According to r2SCAN+rVV10 with HSE06 band edges, a film of cubic CuI (110) on monoclinic ScTaO$_4$ (110) has a valence band offset E$_v$(CuI) − E$_v$(ScTaO$_4$) of 3.11 eV and a conduction band offset E$_c$(CuI) − E$_c$(ScTaO$_4$) of -0.13 eV.

At the r2SCAN+rVV10 with HSE06 band edges level, a film of hexagonal GaS (0001) on orthorhombic InS (101) shows a valence band offset E$_v$(GaS) − E$_v$(InS) of -0.56 eV and a conduction band offset E$_c$(GaS) − E$_c$(InS) of -0.17 eV.

At the HSE06 hybrid DFT level, a film of tetragonal HgCdTe$_2$ (100) [zincblende (110)] on tetragonal CdZnTe$_2$ (100) [zincblende (110)], fit 3 (remark: not checked against measurements) shows a valence band offset E$_v$(HgCdTe$_2$) − E$_v$(CdZnTe$_2$) of 0.14 eV and a conduction band offset E$_c$(HgCdTe$_2$) − E$_c$(CdZnTe$_2$) of -0.94 eV.

According to r2SCAN+rVV10 with HSE06 band edges, Pnnm InS(010) on Cmcm TlI(010) has a valence band offset E$_v$(InS) − E$_v$(TlI) of -0.38 eV.

According to r2SCAN+rVV10 with HSE06 band edges, a film of trigonal Ag$_2$BaS$_2$ (0001) on rhombohedral BaTiF$_6$ (11$\bar{2}$0) has a valence band offset E$_v$(Ag$_2$BaS$_2$) − E$_v$(BaTiF$_6$) of 5.10 eV and a conduction band offset E$_c$(Ag$_2$BaS$_2$) − E$_c$(BaTiF$_6$) of 0.45 eV.

According to r2SCAN+rVV10 with HSE06 band edges, a film of SiO$_2$ (101) (I$\bar{4}$2d) on β-TeO$_3$ (10$\bar{1}$1) has a valence band offset E$_v$(SiO$_2$) − E$_v$(TeO$_3$) of -0.63 eV and a conduction band offset E$_c$(SiO$_2$) − E$_c$(TeO$_3$) of 4.05 eV.

At the r2SCAN+rVV10 with HSE06 band edges level, a film of hexagonal WS$_2$ (0001) on rhombohedral KTbS$_2$ (0001) (remark: 4f levels left out) shows a valence band offset E$_v$(WS$_2$) − E$_v$(KTbS$_2$) of -0.68 eV and a conduction band offset E$_c$(WS$_2$) − E$_c$(KTbS$_2$) of -2.31 eV.

At the r2SCAN+rVV10 with HSE06 band edges level, a film of tetragonal HfO$_2$ (001) on monoclinic Nb$_2$O$_5$ (111) shows a valence band offset E$_v$(HfO$_2$) − E$_v$(Nb$_2$O$_5$) of -0.34 eV and a conduction band offset E$_c$(HfO$_2$) − E$_c$(Nb$_2$O$_5$) of 1.85 eV.

At the r2SCAN+rVV10 with HSE06 band edges level, F-43m AlAs(110) on Pmc21 AlInN2(100) [wurtzite (11-20)] shows a valence band offset E$_v$(AlAs) − E$_v$(AlInN$_2$) of 0.69 eV and a conduction band offset E$_c$(AlAs) − E$_c$(AlInN$_2$) of 0.15 eV.

According to r2SCAN+rVV10 with HSE06 band edges, a film of zinc-blende ZnTe (110) on cubic TbNiSb (110) (remark: 4f levels left out) has a valence band offset E$_v$(ZnTe) − E$_v$(TbNiSb) of -1.08 eV and a conduction band offset E$_c$(ZnTe) − E$_c$(TbNiSb) of 0.50 eV.

According to r2SCAN+rVV10 with HSE06 band edges, a film of cubic CdSe (100) on tetragonal ZnSnAs$_2$ (100), fit 3 (remark: not checked against measurements) has a valence band offset E$_v$(CdSe) − E$_v$(ZnSnAs$_2$) of -0.74 eV and a conduction band offset E$_c$(CdSe) − E$_c$(ZnSnAs$_2$) of 0.01 eV.

According to r2SCAN+rVV10 with HSE06 band edges, a film of β-Lu$_2$Si$_2$O$_7$ (110) on tetragonal GeO$_2$ (100) has a valence band offset E$_v$(Lu$_2$Si$_2$O$_7$) − E$_v$(GeO$_2$) of 0.87 eV and a conduction band offset E$_c$(Lu$_2$Si$_2$O$_7$) − E$_c$(GeO$_2$) of 3.84 eV.

At the r2SCAN+rVV10 with HSE06 band edges level, Fm-3m MgS(100) on P-31m InSiTe3(0001) shows a valence band offset E$_v$(MgS) − E$_v$(InSiTe$_3$) of -0.34 eV and a conduction band offset E$_c$(MgS) − E$_c$(InSiTe$_3$) of 2.62 eV.

At the r2SCAN+rVV10 with HSE06 band edges level, a film of cubic La$_2$O$_3$ (110) on tetragonal AlInP$_2$ (112) [zincblende (110)] shows a valence band offset E$_v$(La$_2$O$_3$) − E$_v$(AlInP$_2$) of -2.24 eV and a conduction band offset E$_c$(La$_2$O$_3$) − E$_c$(AlInP$_2$) of 0.49 eV.

According to r2SCAN+rVV10 with HSE06 band edges, a film of hexagonal GaN (11$\bar{2}$0) on tetragonal Si$_3$Ge (112) [diamond structure (110)] has a valence band offset E$_v$(GaN) − E$_v$(Si$_3$Ge) of -1.88 eV and a conduction band offset E$_c$(GaN) − E$_c$(Si$_3$Ge) of 0.50 eV.

At the r2SCAN+rVV10 with HSE06 band edges level, P42/mnm GeO2(110) on I-42d CuGaSe2(101) shows a valence band offset E$_v$(GeO$_2$) − E$_v$(CuGaSe$_2$) of -3.27 eV and a conduction band offset E$_c$(GeO$_2$) − E$_c$(CuGaSe$_2$) of -0.89 eV.

According to r2SCAN+rVV10 with HSE06 band edges, a film of monoclinic AlNbO$_4$ (001) on orthorhombic CuSbS$_2$ (001) has a valence band offset E$_v$(AlNbO$_4$) − E$_v$(CuSbS$_2$) of -3.49 eV and a conduction band offset E$_c$(AlNbO$_4$) − E$_c$(CuSbS$_2$) of -0.01 eV.

At the r2SCAN+rVV10 with HSE06 band edges level, a film of cubic AlAs (110) on spinel ZnCr$_2$O$_4$ (110) shows a valence band offset E$_v$(AlAs) − E$_v$(ZnCr$_2$O$_4$) of 1.53 eV and a conduction band offset E$_c$(AlAs) − E$_c$(ZnCr$_2$O$_4$) of -0.75 eV.

At the r2SCAN+rVV10 with HSE06 band edges level, a film of rhombohedral MgAl$_2$Se$_4$ (0001) on 4H-CdBr$_2$ (0001) [4H polytype] shows a valence band offset E$_v$(MgAl$_2$Se$_4$) − E$_v$(CdBr$_2$) of 2.40 eV and a conduction band offset E$_c$(MgAl$_2$Se$_4$) − E$_c$(CdBr$_2$) of 0.47 eV.

At the r2SCAN+rVV10 with HSE06 band edges level, a film of orthorhombic SrCaSi (001) on monoclinic Bi$_2$Se$_3$O$_{10}$ (100) shows a valence band offset E$_v$(SrCaSi) − E$_v$(Bi$_2$Se$_3$O$_{10}$) of 4.23 eV.

At the r2SCAN+rVV10 level, a film of cubic GaAs (110) on tetragonal InGaAs$_2$ (100) [zincblende (110)], fit 3 (remark: this method missed its lab check) shows a valence band offset E$_v$(GaAs) − E$_v$(InGaAs$_2$) of -0.10 eV and a conduction band offset E$_c$(GaAs) − E$_c$(InGaAs$_2$) of 0.59 eV.

According to r2SCAN+rVV10, a film of cubic ZnSe (110) on tetragonal Ga$_2$AsP (100) [zincblende (110)] (remark: not checked against measurements) has a valence band offset E$_v$(ZnSe) − E$_v$(Ga$_2$AsP) of -0.67 eV and a conduction band offset E$_c$(ZnSe) − E$_c$(Ga$_2$AsP) of -0.29 eV.

At the r2SCAN+rVV10 with HSE06 band edges level, P21 Te2O5(100) on P-3m1 BaMg2As2(0001) shows a valence band offset E$_v$(Te$_2$O$_5$) − E$_v$(BaMg$_2$As$_2$) of -2.83 eV and a conduction band offset E$_c$(Te$_2$O$_5$) − E$_c$(BaMg$_2$As$_2$) of -1.06 eV.

According to r2SCAN+rVV10 with HSE06 band edges, a film of trigonal La$_2$O$_3$ (0001) on cubic AlAs (111)A has a valence band offset E$_v$(La$_2$O$_3$) − E$_v$(AlAs) of -3.06 eV and a conduction band offset E$_c$(La$_2$O$_3$) − E$_c$(AlAs) of 0.24 eV.